Relaxed structures from a DFT study of CHOH adsorbed on Ir(100)

They can include metastable forms and reference structures, such as a clean host or a free molecule. Learned potentials proposed many of the starting structures, and made any amorphous part.

A slab (CH2Ir80O), relaxed in rev-vdW-DF2 with the first 48 atoms held:
84
Lattice="10.9144 0 0 0 10.9144 0 0 0 25" pbc="T T F"
Ir 0 0 6
Ir 2.729 0 6
Ir 5.457 0 6
Ir 8.186 0 6
Ir 0 2.729 6
Ir 2.729 2.729 6
Ir 5.457 2.729 6
Ir 8.186 2.729 6
Ir 0 5.457 6
Ir 2.729 5.457 6
Ir 5.457 5.457 6
Ir 8.186 5.457 6
Ir 0 8.186 6
Ir 2.729 8.186 6
Ir 5.457 8.186 6
Ir 8.186 8.186 6
Ir 1.364 1.364 7.929
Ir 4.093 1.364 7.929
Ir 6.822 1.364 7.929
Ir 9.55 1.364 7.929
Ir 1.364 4.093 7.929
Ir 4.093 4.093 7.929
Ir 6.822 4.093 7.929
Ir 9.55 4.093 7.929
Ir 1.364 6.822 7.929
Ir 4.093 6.822 7.929
Ir 6.822 6.822 7.929
Ir 9.55 6.822 7.929
Ir 1.364 9.55 7.929
Ir 4.093 9.55 7.929
Ir 6.822 9.55 7.929
Ir 9.55 9.55 7.929
Ir 0 0 9.859
Ir 2.729 0 9.859
Ir 5.457 0 9.859
Ir 8.186 0 9.859
Ir 0 2.729 9.859
Ir 2.729 2.729 9.859
Ir 5.457 2.729 9.859
Ir 8.186 2.729 9.859
Ir 0 5.457 9.859
Ir 2.729 5.457 9.859
Ir 5.457 5.457 9.859
Ir 8.186 5.457 9.859
Ir 0 8.186 9.859
Ir 2.729 8.186 9.859
Ir 5.457 8.186 9.859
Ir 8.186 8.186 9.859
Ir 1.359 1.362 11.811
Ir 4.093 1.363 11.814
Ir 6.827 1.362 11.811
Ir 9.55 1.364 11.818
Ir 1.366 4.096 11.83
Ir 4.093 4.085 11.82
Ir 6.82 4.096 11.829
Ir 9.55 4.096 11.827
Ir 1.363 6.822 11.828
Ir 4.093 6.823 11.827
Ir 6.823 6.822 11.828
Ir 9.55 6.817 11.827
Ir 9.55 9.549 11.819
Ir 1.358 9.55 11.813
Ir 4.093 9.552 11.811
Ir 6.828 9.55 11.813
Ir 0.002 0.001 13.638
Ir 2.727 -0.001 13.634
Ir 5.459 -0.001 13.634
Ir 8.184 0.001 13.638
Ir 0 2.726 13.639
Ir 2.723 2.706 13.633
Ir 5.463 2.706 13.633
Ir 8.185 2.726 13.639
Ir 0.003 5.458 13.648
Ir 8.183 5.458 13.648
Ir 0.001 8.188 13.64
Ir 2.729 8.205 13.636
Ir 5.457 8.205 13.635
Ir 8.184 8.188 13.64
Ir 2.757 5.45 13.705
Ir 5.429 5.45 13.705
C 4.092 5.394 15.343
H 4.091 7.266 15.765
H 4.092 4.441 15.89
O 4.092 6.398 16.247

A slab (CH2Ir80O), relaxed in rev-vdW-DF2 with the first 48 atoms held:
84
Lattice="10.9144 0 0 0 10.9144 0 0 0 25" pbc="T T F"
Ir 0 0 6
Ir 2.729 0 6
Ir 5.457 0 6
Ir 8.186 0 6
Ir 0 2.729 6
Ir 2.729 2.729 6
Ir 5.457 2.729 6
Ir 8.186 2.729 6
Ir 0 5.457 6
Ir 2.729 5.457 6
Ir 5.457 5.457 6
Ir 8.186 5.457 6
Ir 0 8.186 6
Ir 2.729 8.186 6
Ir 5.457 8.186 6
Ir 8.186 8.186 6
Ir 1.364 1.364 7.929
Ir 4.093 1.364 7.929
Ir 6.822 1.364 7.929
Ir 9.55 1.364 7.929
Ir 1.364 4.093 7.929
Ir 4.093 4.093 7.929
Ir 6.822 4.093 7.929
Ir 9.55 4.093 7.929
Ir 1.364 6.822 7.929
Ir 4.093 6.822 7.929
Ir 6.822 6.822 7.929
Ir 9.55 6.822 7.929
Ir 1.364 9.55 7.929
Ir 4.093 9.55 7.929
Ir 6.822 9.55 7.929
Ir 9.55 9.55 7.929
Ir 0 0 9.859
Ir 2.729 0 9.859
Ir 5.457 0 9.859
Ir 8.186 0 9.859
Ir 0 2.729 9.859
Ir 2.729 2.729 9.859
Ir 5.457 2.729 9.859
Ir 8.186 2.729 9.859
Ir 0 5.457 9.859
Ir 2.729 5.457 9.859
Ir 5.457 5.457 9.859
Ir 8.186 5.457 9.859
Ir 0 8.186 9.859
Ir 2.729 8.186 9.859
Ir 5.457 8.186 9.859
Ir 8.186 8.186 9.859
Ir 1.366 1.365 11.816
Ir 4.091 1.365 11.816
Ir 6.821 1.362 11.816
Ir 9.551 1.362 11.816
Ir 1.367 4.092 11.817
Ir 4.09 4.092 11.817
Ir 6.817 4.091 11.813
Ir 9.555 4.091 11.812
Ir 1.36 6.822 11.822
Ir 4.097 6.822 11.822
Ir 6.824 6.826 11.835
Ir 9.547 6.827 11.835
Ir 1.36 9.55 11.819
Ir 4.097 9.55 11.819
Ir 6.826 9.546 11.831
Ir 9.546 9.545 11.831
Ir 0.002 0.006 13.638
Ir 5.455 0.006 13.638
Ir 8.186 0.019 13.635
Ir 2.729 2.728 13.638
Ir 5.458 2.728 13.638
Ir 8.186 2.729 13.634
Ir 10.913 2.728 13.638
Ir 8.186 5.436 13.629
Ir 0 5.45 13.64
Ir 2.729 5.457 13.641
Ir 5.457 5.451 13.64
Ir 0.019 8.189 13.645
Ir 2.728 8.186 13.637
Ir 5.437 8.189 13.645
Ir 2.729 10.913 13.64
Ir 8.186 8.181 13.775
C 8.168 8.106 15.7
H 8.155 6.226 15.91
H 8.167 9.021 16.313
O 8.157 7.055 16.48

A slab (CH2Ir80O), relaxed in rev-vdW-DF2 with the first 48 atoms held:
84
Lattice="10.9144 0 0 0 10.9144 0 0 0 25" pbc="T T F"
Ir 0 0 6
Ir 2.729 0 6
Ir 5.457 0 6
Ir 8.186 0 6
Ir 0 2.729 6
Ir 2.729 2.729 6
Ir 5.457 2.729 6
Ir 8.186 2.729 6
Ir 0 5.457 6
Ir 2.729 5.457 6
Ir 5.457 5.457 6
Ir 8.186 5.457 6
Ir 0 8.186 6
Ir 2.729 8.186 6
Ir 5.457 8.186 6
Ir 8.186 8.186 6
Ir 1.364 1.364 7.929
Ir 4.093 1.364 7.929
Ir 6.822 1.364 7.929
Ir 9.55 1.364 7.929
Ir 1.364 4.093 7.929
Ir 4.093 4.093 7.929
Ir 6.822 4.093 7.929
Ir 9.55 4.093 7.929
Ir 1.364 6.822 7.929
Ir 4.093 6.822 7.929
Ir 6.822 6.822 7.929
Ir 9.55 6.822 7.929
Ir 1.364 9.55 7.929
Ir 4.093 9.55 7.929
Ir 6.822 9.55 7.929
Ir 9.55 9.55 7.929
Ir 0 0 9.859
Ir 2.729 0 9.859
Ir 5.457 0 9.859
Ir 8.186 0 9.859
Ir 0 2.729 9.859
Ir 2.729 2.729 9.859
Ir 5.457 2.729 9.859
Ir 8.186 2.729 9.859
Ir 0 5.457 9.859
Ir 2.729 5.457 9.859
Ir 5.457 5.457 9.859
Ir 8.186 5.457 9.859
Ir 0 8.186 9.859
Ir 2.729 8.186 9.859
Ir 5.457 8.186 9.859
Ir 8.186 8.186 9.859
Ir 1.356 1.356 11.833
Ir 4.088 1.363 11.819
Ir 6.823 1.366 11.816
Ir 9.552 1.363 11.832
Ir 1.363 4.088 11.819
Ir 4.094 4.094 11.816
Ir 6.82 4.095 11.816
Ir 9.548 4.09 11.818
Ir 1.366 6.823 11.816
Ir 4.095 6.82 11.816
Ir 6.82 6.819 11.817
Ir 9.55 6.825 11.819
Ir 4.09 9.548 11.818
Ir 6.825 9.55 11.818
Ir 1.363 9.552 11.832
Ir 9.555 9.555 11.828
Ir 2.748 0.001 13.642
Ir 5.456 0 13.635
Ir 8.164 0 13.635
Ir 0.001 2.748 13.642
Ir 2.73 2.73 13.638
Ir 5.456 2.727 13.639
Ir 8.18 2.734 13.639
Ir 0 5.457 13.635
Ir 2.727 5.456 13.639
Ir 5.457 5.457 13.638
Ir 8.186 5.458 13.64
Ir 0 8.164 13.635
Ir 2.734 8.18 13.639
Ir 5.458 8.186 13.64
Ir 8.187 8.188 13.643
Ir 10.913 10.913 13.779
C 10.864 10.863 15.699
H 9.531 9.541 15.918
H 0.599 0.591 16.314
O 10.115 10.119 16.48

A slab (CH2Ir80O), relaxed in rev-vdW-DF2 with the first 48 atoms held:
84
Lattice="10.9144 0 0 0 10.9144 0 0 0 25" pbc="T T F"
Ir 0 0 6
Ir 2.729 0 6
Ir 5.457 0 6
Ir 8.186 0 6
Ir 0 2.729 6
Ir 2.729 2.729 6
Ir 5.457 2.729 6
Ir 8.186 2.729 6
Ir 0 5.457 6
Ir 2.729 5.457 6
Ir 5.457 5.457 6
Ir 8.186 5.457 6
Ir 0 8.186 6
Ir 2.729 8.186 6
Ir 5.457 8.186 6
Ir 8.186 8.186 6
Ir 1.364 1.364 7.929
Ir 4.093 1.364 7.929
Ir 6.822 1.364 7.929
Ir 9.55 1.364 7.929
Ir 1.364 4.093 7.929
Ir 4.093 4.093 7.929
Ir 6.822 4.093 7.929
Ir 9.55 4.093 7.929
Ir 1.364 6.822 7.929
Ir 4.093 6.822 7.929
Ir 6.822 6.822 7.929
Ir 9.55 6.822 7.929
Ir 1.364 9.55 7.929
Ir 4.093 9.55 7.929
Ir 6.822 9.55 7.929
Ir 9.55 9.55 7.929
Ir 0 0 9.859
Ir 2.729 0 9.859
Ir 5.457 0 9.859
Ir 8.186 0 9.859
Ir 0 2.729 9.859
Ir 2.729 2.729 9.859
Ir 5.457 2.729 9.859
Ir 8.186 2.729 9.859
Ir 0 5.457 9.859
Ir 2.729 5.457 9.859
Ir 5.457 5.457 9.859
Ir 8.186 5.457 9.859
Ir 0 8.186 9.859
Ir 2.729 8.186 9.859
Ir 5.457 8.186 9.859
Ir 8.186 8.186 9.859
Ir 1.362 1.362 11.815
Ir 4.093 1.366 11.812
Ir 6.824 1.361 11.815
Ir 9.55 1.365 11.818
Ir 1.358 4.092 11.811
Ir 4.093 4.092 11.815
Ir 6.827 4.092 11.811
Ir 9.55 4.094 11.818
Ir 1.365 6.824 11.829
Ir 4.093 6.816 11.822
Ir 6.82 6.824 11.829
Ir 9.55 6.825 11.827
Ir 9.55 9.545 11.825
Ir 1.363 9.551 11.824
Ir 4.093 9.556 11.828
Ir 6.823 9.55 11.824
Ir 2.718 0.023 13.638
Ir 5.468 0.023 13.638
Ir 8.188 0.001 13.639
Ir 10.913 0.001 13.639
Ir 0.002 2.729 13.638
Ir 2.727 2.73 13.634
Ir 5.459 2.73 13.634
Ir 8.184 2.729 13.638
Ir 2.724 5.437 13.634
Ir 5.462 5.437 13.634
Ir 0 5.455 13.639
Ir 8.185 5.455 13.639
Ir 0.005 8.187 13.647
Ir 8.181 8.187 13.647
Ir 2.755 8.184 13.707
Ir 5.431 8.183 13.707
C 4.092 8.178 15.317
H 4.093 7.247 15.903
O 4.093 9.3 16.119
H 4.099 9.039 17.061
